Within HSE06, Ca2Nb3O8 (space group C2/m) is found to have a calculated smallest valence-to-conduction band separation at the same k-point of 1.37 eV. Within r2SCAN+rVV10, spinel nickel cobalt sulphide is found to have a crystal density of 5.09 g/cm³, a formation energy with respect to competing phases of -5 meV/atom, an E_coh of 4.45 eV/atom and a density of states at the Fermi level of 0.41 per eV per atom. A neutral Sr vacancy in Sr4As2O (space group I4/mmm) (Sr-rich) was studied in r2SCAN, where its formation energy E_f equals 3.74 eV. Ca7Mg24AlO32 (space group Fmmm) was studied in r2SCAN0, where its magnetization M equals 0.00 μB per atom. Within derived from HSE06, and from the study of doping limits (r2SCAN+rVV10, against HSE06's band edges), Hg2BeTe3 (space group Cmc21) is found to have a doping-limit window width of 1.43 eV. Within r2SCAN+rVV10, BaSrZrSnO6 (space group P4/nmm) is found to have a magnetization M of 0.00 μB per atom. Within r2SCAN, against HSE06's band edges, Fe on In's site in SrIn2O4 (space group Pnma) is found to have a depth of the donor charge transition level from the CBM of 1.99 eV and a distance of the deepest charge transition level from the closer band edge of 1.47 eV. Within r2SCAN+rVV10, against HSE06's band edges, the Ca_{i} defect in K3DyAs2S8 (space group C2/c) (remark: 4f levels left out) is found to have a depth of the donor charge transition level from the CBM of 1.13 eV and a distance of the deepest charge transition level from the closer band edge of 1.13 eV.